First-principles data

DFT (LDA) gives Si4C3Ge (Pm, No. 6) (shear strain of +1.2% between the [100] and [010] directions) a density of states within about 0.2 eV of the Fermi level of 0.125 states/eV per atom. DFT-PBEsol gives LuCuO3 (Pbcm, No. 57) an onset of strong absorption (10 per μm) of 1.277 eV, a reflectance at 589 nm of 33.19 %, a refractive index at 589 nm of 2.286, an extinction coefficient at 589 nm of 1.700, a refractive index at 193 nm of 2.148 and an extinction coefficient at 193 nm of 0.680. DFT (LDA) gives Hf2OsIn (P4/mmm, No. 123) (remark: doubtful) a density of states within about 0.2 eV of the Fermi level of 0.637 states/eV per atom and a mean Fermi velocity of 3.121 10⁵ m/s. DFT-HSE06 predicts that ScHfIrCo (F-43m) has a magnetic moment of 0.26 μB/atom. DFT-PBEsol predicts that Pt5CuP (P4/mmm, No. 123) (-2.4% axial strain in the [100] direction) has a density of states within about 0.2 eV of the Fermi level of 0.754 states/eV per atom, an energy relative to the unstrained cell of 3.963 meV/atom and a uniaxial stress, positive in tension of -3.490 GPa. MS2 gives ordered Sr0.8Ca0.2S (I4/mmm, No. 139) (remark: doubtful) an electron effective mass of 0.42 m_e. DFT-PBEsol gives IrCo3Ru (R3m) a volume of 11.9 Å³/atom. DFT-HSE06 gives NaSrHgBi (F-43m, No. 216) (-4.5% biaxial (001) strain at constant perpendicular cell length) a theoretical smallest direct gap of 0.550 eV, an energy relative to the unstrained cell of 30.82 meV/atom and a mean in-plane stress, positive in tension of -3.756 GPa. mBJ gives ordered Hf0.25Zr0.75O2 (P-4m2, No. 115) (remark: doubtful) a hole mass (harmonic mean over directions) of 1.536 m_e. DFT-PBEsol gives Sc5Sn4 (C2/m, No. 12) a formation energy of -0.66 eV/atom. DFT-HSE06 predicts that CaAgTeF (P4/nmm, No. 129) (remark: doubtful) has a hole mass (harmonic mean over directions) of 0.618 m_e. AM05 gives La6Co2Pd (P-31m, No. 162) (P-31m atomic arrangement with 33% mixed pairs) (remark: doubtful: it includes the strain energy of another functional's geometry) an energy relative to the P-31m order with 67% unlike pairs of 10.96 meV/atom. DFT-PBEsol gives TiTaFeCo (F-43m, No. 216) a magnetic moment of 0.43 μB/atom. DFT-HSE06 gives HfSnZnN (Cmcm, No. 63) a theoretical band gap of 0.00 eV. DFT (LDA) predicts that MgZn5Se6 (R3, No. 146) (remark: doubtful: it includes the strain energy of another functional's geometry) has a formation energy of -0.68 eV/atom. DFT-PBEsol gives Pb2HfO4 (I4/mmm, No. 139) (at p = 15 GPa) a theoretical smallest direct gap of 1.766 eV.